Simulation summary

formula; system; functional; remark; result
β-Si3N4(10-10) with 4.5 NH2 and 4.5 NH per nm²; band of the rock of NH2 bonded to Si (one mode per cell) at the reacting site after the step N-H* + SiMe3(NMe2) → N-SiMe3* + HNMe2, 1.3 nm² cell; HSE06-D3(BJ); "such values missed their lab check in r2SCAN+rVV10; the product may have lower forms"; harm. freq. 945 cm-1
hydroxylated m-HfO2(-111) with 2.3 terminal and 2.3 bridging OH groups per nm²; "band of the Hf-O stretch of OH bonded to two Hf (mixed with the bend of OH bonded to two Hf; 2 modes per cell) at the reacting site after the step O-H* + TaCl5 → O-TaCl4* + HCl, cell area 1.3 nm²"; PBEsol; "such values missed their lab check in r2SCAN+rVV10; the product may have lower forms; less sure, as it couples to atoms that were held"; mean harmonic wavenumber weighted by IR intensity 512 cm-1
amorphous InGaZnO4 slab bearing 6.9 OH per square nanometer of surface; band of the O-H stretch of hydrogen-bonded OH bonded to Ga and In (one mode per cell) at the reacting site before the step O-H* + O-AlMe2* → (O)2AlMe* + CH4 (earlier: AlMe3 monomer binds at O-H and loses Me as CH4), cell area 1.2 nm²; PBEsol; "such values missed their lab check in r2SCAN+rVV10; one small patch, and a learned potential made the glass"; harm. freq. 3235 cm-1
amorphous SiO2 slab bearing 4.1 OH per square nanometer of surface; gain peak (mostly the O-H stretch of hydrogen-bonded OH bonded to Si) in the infrared difference spectrum (after less before, reacting groups only, field normal to the surface, 20 cm-1 line width) of the step O-H* + (O)2MoCl3* → (O)3MoCl2* + HCl (earlier: MoCl5 binds at O-H and loses Cl as HCl, then the grafted group loses Cl as HCl to another O-H), cell area 1.5 nm²; r2SCAN+rVV10; "such values missed their lab check in r2SCAN+rVV10; one small patch, and a learned potential made the glass; noisy force constants; the product may have lower forms"; harm. freq. 3654 cm-1
magnesia; N-Li pair (N_{O}–Li_{Mg}), charge +3, Cs symmetry, local vibrational mode: the 3rd highest of 3, shared by the defect's Li and N; PBEsol at r2SCAN's lattice; its lab check passed, but had no case like this; harm. freq. 747 cm-1
2×1-reconstructed (100) face of silicon with each row consisting of identically oriented NH2–Si–Si–H dimers; "band of the symmetric Si-N stretch of NH bonded to two Si (mixed with the rock of CH3 bonded to Si; Si-C stretch of CH3 bonded to Si; one mode per cell) at the reacting site after the step N-H* + SiMe3(NMe2) → N-SiMe3* + HNMe2, cell area 1.2 nm²"; PBEsol; the product may have lower forms; harm. freq. 650 cm-1
bare (110)-oriented Mo; "band of the skeletal bend at CH bonded to two C and three Mo (the 5th highest in wavenumber of 5 such; one mode per cell) at the reacting site after the step Pt(MeCp)Me3 → Pt(MeCp)Me2* + Me*, cell area 1.1 nm²"; PBEsol; "such values missed their lab check in r2SCAN+rVV10; other bonds also changed, which the equation doesn't show; the product may have lower forms"; harm. freq. 308 cm-1
bare (0001)-oriented Ru; "band of the C-C stretch of CH3 bonded to C (mixed with the symmetric N-C stretch of CH bonded to two C and N; Ru-N stretch of N bonded to two C and Ru; the 4th highest in wavenumber of 4 such; one mode per cell) at the reacting site after the step SiH3(NiPr2) → SiH3* + NiPr2*, cell area 1.0 nm²"; PBEsol; "such values missed their lab check in r2SCAN+rVV10; the product may have lower forms"; harm. freq. 779 cm-1